Calculated properties

| Compound | Symmetry | Method | R2SCAN gap without the coupling [eV] |
|---|---|---|---|
| LaInMo2O8 | P-3m1, no. 164 | r2SCAN | 3.35 |
| CsRbK2OCl2 | I4mm | r2SCAN | 1.50 |
| Sr4AlNbO8 | P21/c | r2SCAN | 3.57 |
| AcH2F | P63/mmc, no. 194 | r2SCAN | 2.83 |
| Be2SeS | I-42d | r2SCAN | 3.27 |
| Cs2KNpO5 | Immm, no. 71 | r2SCAN | 1.29 |
| LiAg2SbSe4 | I-4, no. 82 | r2SCAN | 0.62 |
| LuAg5F8 | I-4, no. 82 | r2SCAN | 1.10 |
| Rb2LiAlH6 | P-3m1 | r2SCAN | 3.07 |
| KSc5S8 | C2/m, no. 12 | r2SCAN | 1.89 |
| AgPSe4 | C2/c | r2SCAN | 0.55 |
| K2CaI2Br2 | Immm, no. 71 | r2SCAN | 3.62 |
| CuGaI3Cl | P1, no. 1 | r2SCAN | 2.17 |
| C14H15N3OS2 | P-1, no. 2 | r2SCAN | 2.92 |
| Na2TeCl6 | R-3, no. 148 | r2SCAN | 3.32 |
| Ca2MgSe3 | Immm, no. 71 | r2SCAN | 2.76 |
| Na2VOF5 | P1, no. 1 | r2SCAN | 3.30 |
| Ba3Zn3(TeO6)(PO4)2 | P321 | r2SCAN | 3.74 |
| Tl4TiS4 | P21/c | r2SCAN | 2.52 |
| Sr2BiAlTe5 | Cmc21, no. 36 | r2SCAN | 1.54 |
| sodium triborate | Pna21, no. 33 | r2SCAN | 6.82 |
| Ba5Si2N6 | C2/c, no. 15 | r2SCAN | 1.34 |
| KLiPbF4 | P21/m, no. 11 | r2SCAN | 4.87 |
| zinc metagermanate | Pmma, no. 51 | r2SCAN | 1.66 |